Calculated properties

| Formula | System | Functional | Remark | Thermodynamic transition level ε(0/-1) relative to the Si valence band maximum [eV] | Depth of the (0/-1) transition level below the Si conduction band edge [eV] | (0/-1) charge transition level above the VBM of amorphous SiO2 [eV] | Energy from the 0/-1 transition level up to the amorphous SiO2 CBM [eV] |
|---|---|---|---|---|---|---|---|
| As on Si's site near the interface of SiO2 on Si(001) (model 3) | 1.6 Å into the amorphous SiO2 from interface 2, at a site bonded to 4 O | HSE06 hybrid DFT | one site in one model; this method missed its lab check | 0.94 | 0.19 | 4.98 | 2.49 |